Calculated properties

Crystal  System  Theory  Remark  Result
the gas-phase ligand exchange In(CH3)3 + BBr3 → In(CH3)2Br + BBr2CH3  -  PBE0-D3(BJ)//ωB97X-D3(BJ)  not checked against measurements  reaction enthalpy at 298 K -132.3 kJ/mol
the gas-phase ligand exchange InH2F + BH3 → InH3 + BH2F  -  CCSD(T)//ωB97X-D3(BJ)  not checked against measurements  reaction enthalpy at 298 K -69.7 kJ/mol
the gas-phase ligand exchange WO2Cl2 + GeH4 → WH(O)2Cl + GeH3Cl  -  ωB97M-V//ωB97X-D3(BJ)  not checked against measurements  reaction enthalpy at 298 K 56.9 kJ/mol; Gibbs energy of reaction at 100 °C and 1 bar 48.0 kJ/mol; Gibbs energy of reaction at 200 °C and 1 bar 45.5 kJ/mol; Gibbs energy of reaction at 300 °C and 1 bar 43.0 kJ/mol; Gibbs energy of reaction at 400 °C and 1 bar 40.6 kJ/mol
the gas-phase ligand exchange SiH(OCH3)3 + BH3 → SiH2(OCH3)2 + BH2OCH3  -  r2SCAN-D4//ωB97X-D3(BJ)  not checked against measurements  reaction enthalpy at 298 K -37.5 kJ/mol
gas-phase reaction Ru(EtCp)(dmpd) + SiH(NH2)3 → RuH(EtCp) + Si(NH2)3(CH(C(CH2)(CH3))2)  second reactant: a molecular model of a hydride on nitride; surface modeled: silicon nitride; dmpd: 2,4-dimethylpentadienyl  r2SCAN-D4//ωB97X-D3(BJ)  not checked against measurements  reaction enthalpy at 298 K 303.9 kJ/mol
the gas-phase protolysis Ta(CH3)Cl2I2 + HI → TaCl2I3 + CH4  -  PBE0-D3(BJ)//ωB97X-D3(BJ)  the same calculation in ωB97M-V missed its lab check on transition metals' reaction enthalpies  reaction enthalpy at 298 K -127.3 kJ/mol
protolytic elimination of HI from MoI4 + HCl to form MoClI3 in the gas phase  -  ωB97M-V//ωB97X-D3(BJ)  this method missed its lab check on transition metals' reaction enthalpies  reaction enthalpy at 298 K 3.5 kJ/mol; Gibbs energy of reaction at 100 °C and 1 bar -3.5 kJ/mol; Gibbs energy of reaction at 200 °C and 1 bar -5.6 kJ/mol; Gibbs energy of reaction at 300 °C and 1 bar -7.7 kJ/mol; Gibbs energy of reaction at 400 °C and 1 bar -9.9 kJ/mol
gas-phase abstraction Ni(Me-amd)2 + H → Ni(CH3NC(CH3)NCH2)(Me-amd) + H2  Me-amd: N,N'-dimethylacetamidinate  r2SCAN-D4//ωB97X-D3(BJ)  the same calculation in ωB97M-V missed its lab check on transition metals' reaction enthalpies; spin-contaminated  reaction enthalpy at 298 K -96.5 kJ/mol
the gas-phase ligand exchange MoH(O)2Cl + BH3 → MoH2(O)2 + BH2Cl  -  ωB97M-V//ωB97X-D3(BJ)  not checked against measurements  reaction enthalpy at 298 K 47.2 kJ/mol; Gibbs energy of reaction at 100 °C and 1 bar 44.8 kJ/mol; Gibbs energy of reaction at 200 °C and 1 bar 44.3 kJ/mol; Gibbs energy of reaction at 300 °C and 1 bar 43.9 kJ/mol; Gibbs energy of reaction at 400 °C and 1 bar 43.5 kJ/mol
the gas-phase oxidative addition Pt(PF3)3 + CH4 → PtH(CH3)(PF3)3  -  r2SCAN-D4//ωB97X-D3(BJ)  the same calculation in ωB97M-V missed its lab check on transition metals' reaction enthalpies; the path may end in a higher isomer of the product  reaction enthalpy at 298 K 62.2 kJ/mol
the gas-phase addition RuOF4 + HBr → Ru(OH)BrF4  -  r2SCAN-D4//ωB97X-D3(BJ)  not checked against measurements; spin-contaminated  reaction enthalpy at 298 K -15.6 kJ/mol
ligand redistribution RhH2Cl(g) + AlH3(g) → RhH3(g) + AlH2Cl(g)  -  PBE0-D3(BJ)//ωB97X-D3(BJ)  not checked against measurements  reaction enthalpy at 298 K -127.4 kJ/mol
vapor-phase GeH4 addition to OsO4 producing OsO2(GeH3O)(OH)  -  CCSD(T)//ωB97X-D3(BJ)  not checked against measurements  reaction enthalpy at 298 K -127.9 kJ/mol
gas-phase Rh(C2H4)2(acac) + HBr oxidative addition yielding RhH(C2H4)2(acac)Br  acac: acetylacetonate  ωB97M-V//ωB97X-D3(BJ)  this method missed its lab check on transition metals' reaction enthalpies  reaction enthalpy at 298 K -18.3 kJ/mol; Gibbs energy of reaction at 100 °C and 1 bar 30.6 kJ/mol; Gibbs energy of reaction at 200 °C and 1 bar 44.0 kJ/mol; Gibbs energy of reaction at 300 °C and 1 bar 57.3 kJ/mol; Gibbs energy of reaction at 400 °C and 1 bar 70.6 kJ/mol
protolytic elimination of HCl from TaCl3I2 + HI to form TaCl2I3 in the gas phase  -  CCSD(T)//ωB97X-D3(BJ)  the same calculation in ωB97M-V missed its lab check on transition metals' reaction enthalpies  reaction enthalpy at 298 K 5.8 kJ/mol
ligand redistribution RhCl(CO)2(g) + GeH4(g) → RhH(CO)2(g) + GeH3Cl(g)  -  ωB97M-V//ωB97X-D3(BJ)  not checked against measurements  reaction enthalpy at 298 K 15.0 kJ/mol; Gibbs energy of reaction at 100 °C and 1 bar 6.3 kJ/mol; Gibbs energy of reaction at 200 °C and 1 bar 3.7 kJ/mol; Gibbs energy of reaction at 300 °C and 1 bar 1.0 kJ/mol; Gibbs energy of reaction at 400 °C and 1 bar -1.7 kJ/mol
protolytic elimination of H2 from GeH(NH2)3 + NH3 to form Ge(NH2)4 in the gas phase  -  CCSD(T)//ωB97X-D3(BJ)  -  reaction enthalpy at 298 K -21.5 kJ/mol
protolytic elimination of HF from IrF6 + PH3 to form Ir(PH2)F5 in the gas phase  -  PBE0-D3(BJ)//ωB97X-D3(BJ)  the same calculation in ωB97M-V missed its lab check on transition metals' reaction enthalpies; spin-contaminated; a ground state's spin is unsure; a species has a lower, rearranged form; strong spin-orbit coupling is left out  reaction enthalpy at 298 K -80.3 kJ/mol
ligand redistribution Hf(CH3)I3(g) + Al(CH3)3(g) → Hf(CH3)2I2(g) + Al(CH3)2I(g)  -  CCSD(T)//ωB97X-D3(BJ)  not checked against measurements  reaction enthalpy at 298 K 24.3 kJ/mol
gas-phase protolysis WH2Cp2 + CH3CH2OH → WH(CH3CH2O)Cp2 + H2  -  ωB97M-V//ωB97X-D3(BJ)  this method missed its lab check on transition metals' reaction enthalpies  reaction enthalpy at 298 K 13.2 kJ/mol; Gibbs energy of reaction at 100 °C and 1 bar 34.2 kJ/mol; Gibbs energy of reaction at 200 °C and 1 bar 40.0 kJ/mol; Gibbs energy of reaction at 300 °C and 1 bar 45.7 kJ/mol; Gibbs energy of reaction at 400 °C and 1 bar 51.1 kJ/mol
protolytic elimination of CH4 from Ga(CH3)(OH)2 + H2O to form Ga(OH)3 in the gas phase  -  PBE0-D3(BJ)//ωB97X-D3(BJ)  -  reaction enthalpy at 298 K -52.8 kJ/mol
the gas-phase protolysis MoO2F2 + HN(CH3)2 → MoO2(N(CH3)2)F + HF  -  CCSD(T)//ωB97X-D3(BJ)  the same calculation in ωB97M-V missed its lab check on transition metals' reaction enthalpies  reaction enthalpy at 298 K 3.1 kJ/mol
ligand redistribution TaI5(g) + TiCl4(g) → TaClI4(g) + TiCl3I(g)  -  PW6B95-D3(BJ)//ωB97X-D3(BJ)  not checked against measurements  reaction enthalpy at 298 K -3.2 kJ/mol
the gas-phase ligand exchange Sn(C2H5)Cl + Zn(C2H5)2 → Sn(C2H5)2 + Zn(C2H5)Cl  -  PBE0-D3(BJ)//ωB97X-D3(BJ)  not checked against measurements  reaction enthalpy at 298 K -2.0 kJ/mol